Compound; Space group; System; Functional; Directionally averaged hole effective mass (harmonic mean) [m_0]
LaScAl₂O₆; P4/mmm; -; r²SCAN; 0.787
HfSnO₄; P4̄m2; under 3 GPa pressure; r²SCAN; 1.645
SrTeO3; P21/c; -; GGA-PBEsol; 3.921
C₃H₃BrN₂S₃; P2₁/m; -; r2SCAN+rVV10; 2.373